{"compound": "Mn_Al at the Σ3 (111)[1-10] STGB in CsCl-type RuAl", "system": "solute concentration at the boundary of 1 atom/0.62 nm²", "method": "GGA-PBEsol", "remark": "not checked against measurements", "segregation energy from a substitutional site in bulk RuAl (negative if bound) (most stable site) [eV]": 0.05}